compound, space group, system, functional, remark, lowest optical-branch frequency at the BZ center (negative for an imaginary mode) [cm-1]
KYS2, R-3m, -, CHGNet 0.3.0+D3(BJ) (machine-learned potential), -, 87.02
tetrataenite (NiFe), -, pressure: 6 GPa, PET-OMat-S (machine-learned potential), -, 238.8
GaAlSb2, R3m, +3.38% shear strain between [1-100] and [11-20], GGA-PBEsol, -, 42.91
rutile SnO2, P42/mnm, -, GGA-PBEsol, -, 103.6
Ru3Rh, P-6m2, (0001) in-plane biaxial strain of -0.5%, PET-MAD-S 1.6 (machine-learned potential), -, 116.3
cubic Li3Bi, Fm-3m, (001) in-plane biaxial strain of +2.4%, r²SCAN, -, 137.3
AuAlAsBr, R3m, -, PBEsol+D3(BJ), -, -31.56
rutile TiO2, P42/mnm, +4.5% shear strain between [001] and [100], GGA-PBEsol, doubtful, -55.28